Sb1 Sc2 Te1 (R-3m) by DFT (PBEsol) (remark: without LO-TO splitting) -> highest Γ-point phonon frequency 224 cm^-1
SrYAgSe3 (Cmcm) by HSE06 hybrid DFT -> calculated Eg 2.22 eV
ZrO2 (Pca21), -0.5% biaxial strain in the (010) plane by r2SCAN meta-GGA -> longest O–neighbour distance in the first coordination sphere 2.259 Å, strain along the (010) plane normal 0.344 %
NaCuAl2Se4 (I-4) by PET-MAD-S 1.6+D3(BJ) (machine-learned potential) -> isotropic shear modulus μ (Hill approximation) 17.56 GPa, Hill-averaged Young's modulus 47.52 GPa, elastic tensor component C11 75.29 GPa, elastic tensor component C12 44.23 GPa, elastic tensor component C13 46.41 GPa, elastic tensor component C33 61.97 GPa
c-boron nitride by HSE06+BSE -> 589 nm refractive index with excitonic contributions included 2.240 [expt.: refractive index = 2.11 (cubic, at 500 nm, 298 K)]
intermetallic WMoIrCo (Pmmm) by DFT-LDA -> average DOS within approximately ±0.2 eV of the Fermi level 0.552 states/eV per atom, ⟨vF⟩ 5.930 10⁵ m/s
intermetallic RuPd5 (P-62m), -1.5% uniaxial deformation along [11-20] by DFT (PBEsol) -> atomic volume 14.3 A^3/atom
intermetallic AgPdSn (Imm2) by OFR2 -> average DOS within approximately ±0.2 eV of the Fermi level 0.305 states/eV per atom, ⟨vF⟩ 9.865 10⁵ m/s
sodium aluminum gallium selenide Na2AlGaSe4 (I-42m) by r2SCAN+D3(BJ)-ATM -> ΔHf -1.11 eV/atom
TiAu5 (P-62m) by DFT (PBEsol) -> ΔHf -0.23 eV/atom
beta-cristobalite-type germanium oxide (I-42d) by DFT (PBEsol) -> max. Γ phonon freq. (computed cell) 894.8 cm^-1
strontium magnesium platinum germanide SrMg2PtGe (I4mm) by DFT (PBEsol) -> calculated Eg 0.00 eV